Calculated properties

TcKO4 (#88), temperature: 300 by Boltzmann equation in PET-MAD, on a structure that the potential relaxed and DFT didn't → MLIP-BTE ⟨κ_lat⟩ at room temperature 0.98 W m⁻¹ K⁻¹, κ_L along the highest-κ_L direction (BTE, MLIP, 300 K) 1.03 W m⁻¹ K⁻¹, LTC in the most thermally resistive direction at room temperature from the phonon Boltzmann equation with MLIP force constants 0.87 W m⁻¹ K⁻¹, ratio of maximum to minimum directional lattice thermal conductivity at room temperature from the Boltzmann transport equation with a machine learning interatomic potential 1.19, mean lattice contribution to the thermal conductivity at room temperature with all elements monoisotopic (Boltzmann equation, machine-learnt potential) 0.98 W m⁻¹ K⁻¹, mean frequency-normalised phonon linewidth at room temperature from MLIP-based Boltzmann transport 6.3 %
CdCN2 (#166), temperature: 300 by Boltzmann equation in PET-MAD (on a structure that the potential relaxed and DFT didn't) → MLIP-BTE ⟨κ_lat⟩ at room temperature 5.90 W m⁻¹ K⁻¹, κ_L along the highest-κ_L direction (BTE, MLIP, 300 K) 7.20 W m⁻¹ K⁻¹, LTC in the most thermally resistive direction at room temperature from the phonon Boltzmann equation with MLIP force constants 5.20 W m⁻¹ K⁻¹, ratio of maximum to minimum directional lattice thermal conductivity at room temperature from the Boltzmann transport equation with a machine learning interatomic potential 1.39, mean lattice contribution to the thermal conductivity at room temperature with all elements monoisotopic (Boltzmann equation, machine-learnt potential) 5.90 W m⁻¹ K⁻¹, mean frequency-normalised phonon linewidth at room temperature from MLIP-based Boltzmann transport 4.5 %
CuTaO3 (R-3c), temperature: 300 by Boltzmann equation in PET-MAD, on a structure that the potential relaxed and DFT didn't → MLIP-BTE ⟨κ_lat⟩ at room temperature 4.46 W m⁻¹ K⁻¹, κ_L along the highest-κ_L direction (BTE, MLIP, 300 K) 4.87 W m⁻¹ K⁻¹, LTC in the most thermally resistive direction at room temperature from the phonon Boltzmann equation with MLIP force constants 4.25 W m⁻¹ K⁻¹, ratio of maximum to minimum directional lattice thermal conductivity at room temperature from the Boltzmann transport equation with a machine learning interatomic potential 1.15, mean lattice contribution to the thermal conductivity at room temperature with all elements monoisotopic (Boltzmann equation, machine-learnt potential) 4.46 W m⁻¹ K⁻¹, mean frequency-normalised phonon linewidth at room temperature from MLIP-based Boltzmann transport 4.6 %
Er3Sr3TlTe8 (#166), temperature: 300 by Boltzmann equation in PET-OMat, on a structure that the potential relaxed and DFT didn't → MLIP-BTE ⟨κ_lat⟩ at room temperature 1.40 W m⁻¹ K⁻¹, κ_L along the highest-κ_L direction (BTE, MLIP, 300 K) 1.63 W m⁻¹ K⁻¹, LTC in the most thermally resistive direction at room temperature from the phonon Boltzmann equation with MLIP force constants 1.29 W m⁻¹ K⁻¹, ratio of maximum to minimum directional lattice thermal conductivity at room temperature from the Boltzmann transport equation with a machine learning interatomic potential 1.27, mean lattice contribution to the thermal conductivity at room temperature with all elements monoisotopic (Boltzmann equation, machine-learnt potential) 1.41 W m⁻¹ K⁻¹, mean frequency-normalised phonon linewidth at room temperature from MLIP-based Boltzmann transport 1.9 %
ZnLuAsO (#166), temperature: 300 by Boltzmann equation in PET-MAD (on a structure that the potential relaxed and DFT didn't) → MLIP-BTE ⟨κ_lat⟩ at room temperature 4.00 W m⁻¹ K⁻¹, κ_L along the highest-κ_L direction (BTE, MLIP, 300 K) 4.50 W m⁻¹ K⁻¹, LTC in the most thermally resistive direction at room temperature from the phonon Boltzmann equation with MLIP force constants 2.90 W m⁻¹ K⁻¹, ratio of maximum to minimum directional lattice thermal conductivity at room temperature from the Boltzmann transport equation with a machine learning interatomic potential 1.58, mean lattice contribution to the thermal conductivity at room temperature with all elements monoisotopic (Boltzmann equation, machine-learnt potential) 4.00 W m⁻¹ K⁻¹, mean frequency-normalised phonon linewidth at room temperature from MLIP-based Boltzmann transport 2.5 %
ScSbO3 (#62), temperature: 300 by Boltzmann equation in PET-MAD, on a structure that the potential relaxed and DFT didn't → MLIP-BTE ⟨κ_lat⟩ at room temperature 5.53 W m⁻¹ K⁻¹, κ_L along the highest-κ_L direction (BTE, MLIP, 300 K) 6.98 W m⁻¹ K⁻¹, LTC in the most thermally resistive direction at room temperature from the phonon Boltzmann equation with MLIP force constants 4.27 W m⁻¹ K⁻¹, ratio of maximum to minimum directional lattice thermal conductivity at room temperature from the Boltzmann transport equation with a machine learning interatomic potential 1.63, mean lattice contribution to the thermal conductivity at room temperature with all elements monoisotopic (Boltzmann equation, machine-learnt potential) 5.54 W m⁻¹ K⁻¹, mean frequency-normalised phonon linewidth at room temperature from MLIP-based Boltzmann transport 2.6 %
UO3 (P-3m1), temperature: 300 by Boltzmann equation in PET-OMat, on a structure that the potential relaxed and DFT didn't → MLIP-BTE ⟨κ_lat⟩ at room temperature 3.35 W m⁻¹ K⁻¹, κ_L along the highest-κ_L direction (BTE, MLIP, 300 K) 4.82 W m⁻¹ K⁻¹, mean lattice contribution to the thermal conductivity at room temperature with all elements monoisotopic (Boltzmann equation, machine-learnt potential) 3.36 W m⁻¹ K⁻¹, mean frequency-normalised phonon linewidth at room temperature from MLIP-based Boltzmann transport 4.1 %, proportion of lattice thermal conductivity due to interband phonon tunnelling at room temperature (Boltzmann transport, machine-learned interatomic potential) 10 %, fractional four-phonon scattering rate Γ_4/Γ_tot of heat-carrying phonons at room temperature from the Boltzmann transport equation (BTE) using an ML interatomic potential 10 %
Ge3P2 (#12), temperature: 300 by Boltzmann equation in PET-MAD, on a structure that the potential relaxed and DFT didn't → MLIP-BTE ⟨κ_lat⟩ at room temperature 15.28 W m⁻¹ K⁻¹, κ_L along the highest-κ_L direction (BTE, MLIP, 300 K) 28.78 W m⁻¹ K⁻¹, LTC in the most thermally resistive direction at room temperature from the phonon Boltzmann equation with MLIP force constants 2.24 W m⁻¹ K⁻¹, ratio of maximum to minimum directional lattice thermal conductivity at room temperature from the Boltzmann transport equation with a machine learning interatomic potential 12.84, mean lattice contribution to the thermal conductivity at room temperature with all elements monoisotopic (Boltzmann equation, machine-learnt potential) 17.05 W m⁻¹ K⁻¹, mean frequency-normalised phonon linewidth at room temperature from MLIP-based Boltzmann transport 0.4 %
Sr2GeSe4 (#40), temperature: 300 by Boltzmann equation in PET-MAD, on a structure that the potential relaxed and DFT didn't → MLIP-BTE ⟨κ_lat⟩ at room temperature 0.39 W m⁻¹ K⁻¹, κ_L along the highest-κ_L direction (BTE, MLIP, 300 K) 0.41 W m⁻¹ K⁻¹, LTC in the most thermally resistive direction at room temperature from the phonon Boltzmann equation with MLIP force constants 0.37 W m⁻¹ K⁻¹, ratio of maximum to minimum directional lattice thermal conductivity at room temperature from the Boltzmann transport equation with a machine learning interatomic potential 1.09, mean lattice contribution to the thermal conductivity at room temperature with all elements monoisotopic (Boltzmann equation, machine-learnt potential) 0.40 W m⁻¹ K⁻¹, mean frequency-normalised phonon linewidth at room temperature from MLIP-based Boltzmann transport 6.4 %
KRbSe3 (#36), temperature: 300 by Boltzmann equation in PET-MAD, on a structure that the potential relaxed and DFT didn't → MLIP-BTE ⟨κ_lat⟩ at room temperature 0.54 W m⁻¹ K⁻¹, κ_L along the highest-κ_L direction (BTE, MLIP, 300 K) 0.62 W m⁻¹ K⁻¹, LTC in the most thermally resistive direction at room temperature from the phonon Boltzmann equation with MLIP force constants 0.49 W m⁻¹ K⁻¹, ratio of maximum to minimum directional lattice thermal conductivity at room temperature from the Boltzmann transport equation with a machine learning interatomic potential 1.26, mean lattice contribution to the thermal conductivity at room temperature with all elements monoisotopic (Boltzmann equation, machine-learnt potential) 0.55 W m⁻¹ K⁻¹, mean frequency-normalised phonon linewidth at room temperature from MLIP-based Boltzmann transport 5.0 %
Co2CaO4 (#10), temperature: 300 by Boltzmann equation in PET-MAD, on a structure that the potential relaxed and DFT didn't → MLIP-BTE ⟨κ_lat⟩ at room temperature 22.10 W m⁻¹ K⁻¹, κ_L along the highest-κ_L direction (BTE, MLIP, 300 K) 30.70 W m⁻¹ K⁻¹, LTC in the most thermally resistive direction at room temperature from the phonon Boltzmann equation with MLIP force constants 10 W m⁻¹ K⁻¹, ratio of maximum to minimum directional lattice thermal conductivity at room temperature from the Boltzmann transport equation with a machine learning interatomic potential 3.07, mean lattice contribution to the thermal conductivity at room temperature with all elements monoisotopic (Boltzmann equation, machine-learnt potential) 22.32 W m⁻¹ K⁻¹, mean frequency-normalised phonon linewidth at room temperature from MLIP-based Boltzmann transport 1.0 %
Zr2NS2Cl (#164), temperature: 300 by Boltzmann equation in PET-MAD, on a structure that the potential relaxed and DFT didn't → MLIP-BTE ⟨κ_lat⟩ at room temperature 10.30 W m⁻¹ K⁻¹, κ_L along the highest-κ_L direction (BTE, MLIP, 300 K) 15.27 W m⁻¹ K⁻¹, LTC in the most thermally resistive direction at room temperature from the phonon Boltzmann equation with MLIP force constants 0.37 W m⁻¹ K⁻¹, ratio of maximum to minimum directional lattice thermal conductivity at room temperature from the Boltzmann transport equation with a machine learning interatomic potential 41.55, mean lattice contribution to the thermal conductivity at room temperature with all elements monoisotopic (Boltzmann equation, machine-learnt potential) 10.73 W m⁻¹ K⁻¹, mean frequency-normalised phonon linewidth at room temperature from MLIP-based Boltzmann transport 2.4 %
PtK4S2 (#166), temperature: 300 by Boltzmann equation in PET-MAD, on a structure that the potential relaxed and DFT didn't → MLIP-BTE ⟨κ_lat⟩ at room temperature 1.52 W m⁻¹ K⁻¹, κ_L along the highest-κ_L direction (BTE, MLIP, 300 K) 1.54 W m⁻¹ K⁻¹, LTC in the most thermally resistive direction at room temperature from the phonon Boltzmann equation with MLIP force constants 1.48 W m⁻¹ K⁻¹, ratio of maximum to minimum directional lattice thermal conductivity at room temperature from the Boltzmann transport equation with a machine learning interatomic potential 1.04, mean lattice contribution to the thermal conductivity at room temperature with all elements monoisotopic (Boltzmann equation, machine-learnt potential) 1.52 W m⁻¹ K⁻¹, mean frequency-normalised phonon linewidth at room temperature from MLIP-based Boltzmann transport 4.0 %
orthorhombic Ca2Si, temperature: 300 by Boltzmann equation in PET-MAD, on a structure that the potential relaxed and DFT didn't → MLIP-BTE ⟨κ_lat⟩ at room temperature 2.52 W m⁻¹ K⁻¹, κ_L along the highest-κ_L direction (BTE, MLIP, 300 K) 2.61 W m⁻¹ K⁻¹, LTC in the most thermally resistive direction at room temperature from the phonon Boltzmann equation with MLIP force constants 2.40 W m⁻¹ K⁻¹, ratio of maximum to minimum directional lattice thermal conductivity at room temperature from the Boltzmann transport equation with a machine learning interatomic potential 1.08, mean lattice contribution to the thermal conductivity at room temperature with all elements monoisotopic (Boltzmann equation, machine-learnt potential) 2.55 W m⁻¹ K⁻¹, mean frequency-normalised phonon linewidth at room temperature from MLIP-based Boltzmann transport 2.0 %
SnGaKO4 (#11), temperature: 300 by Boltzmann equation in PET-MAD, on a structure that the potential relaxed and DFT didn't → MLIP-BTE ⟨κ_lat⟩ at room temperature 4.97 W m⁻¹ K⁻¹, κ_L along the highest-κ_L direction (BTE, MLIP, 300 K) 6.35 W m⁻¹ K⁻¹, LTC in the most thermally resistive direction at room temperature from the phonon Boltzmann equation with MLIP force constants 2.38 W m⁻¹ K⁻¹, ratio of maximum to minimum directional lattice thermal conductivity at room temperature from the Boltzmann transport equation with a machine learning interatomic potential 2.67, mean lattice contribution to the thermal conductivity at room temperature with all elements monoisotopic (Boltzmann equation, machine-learnt potential) 5.02 W m⁻¹ K⁻¹, mean frequency-normalised phonon linewidth at room temperature from MLIP-based Boltzmann transport 2.7 %
Bi2TeS2 (#166), temperature: 300 by Boltzmann equation in PET-MAD (on a structure that the potential relaxed and DFT didn't) → MLIP-BTE ⟨κ_lat⟩ at room temperature 1.90 W m⁻¹ K⁻¹, κ_L along the highest-κ_L direction (BTE, MLIP, 300 K) 2.60 W m⁻¹ K⁻¹, LTC in the most thermally resistive direction at room temperature from the phonon Boltzmann equation with MLIP force constants 0.60 W m⁻¹ K⁻¹, ratio of maximum to minimum directional lattice thermal conductivity at room temperature from the Boltzmann transport equation with a machine learning interatomic potential 4.68, mean lattice contribution to the thermal conductivity at room temperature with all elements monoisotopic (Boltzmann equation, machine-learnt potential) 1.90 W m⁻¹ K⁻¹, mean frequency-normalised phonon linewidth at room temperature from MLIP-based Boltzmann transport 3.9 %